DFT results

At the r²SCAN+rVV10 level, an unsupported 6-cation-layer HfO₂ (001) slab cleaved from the tetragonal P42/nmc phase (indexed with a = 3.6 Å, b = 3.6 Å, c = 5.2 Å, O adatoms in a peroxo configuration, 1 per 25 Å² cell on each face) (remark: not checked against measurements; it may have no barrier to the lower form; only metastable) shows a surface stress σs parallel to the 5.04 Å side of the cell (+ tensile, − compressive) of 2.50 N/m, a surface stress ⊥ 5.04 Å cell edge (+ tensile, − compressive) of 2.50 N/m and an absolute shear surface stress along the 5.04 Å lattice vector of 6.16 N/m.